formula  system  functional  remark  Bader charge of Xe [e]  largest displacement of an atom of the glass [Å]  strain energy of the glass [eV]
amorphous SiO2  one Xe atom, at one cell's lowest site, centred 3.54 Å from the nearest atom of the undisturbed glass, closest contact Xe to O 3.58 Å, at rest  r2SCAN+rVV10  a learned potential made the glass  0.03  0.04  0.00